First-principles data

With harmonic transition-state theory on RPBE//rev-vdW-DF2, we obtain for MoF3(a) → MoF2(a) + F(a) on the Mo(321) facet a log10 k_fwd (s⁻¹) at 200 °C of 13.0, a log10 k_fwd (s⁻¹) at 300 °C of 13.1, a log10 k_fwd (s⁻¹) at 400 °C of 13.1 and a 300 °C reverse rate constant per site at unit coverages, log10(k/s⁻¹) of 6.3.